[PBEsol+D3] CuAu-ordered Ga2AsP in P-4m2: energy of mixing from GaP and GaAs in the F-43m structure = 7.508 meV/atom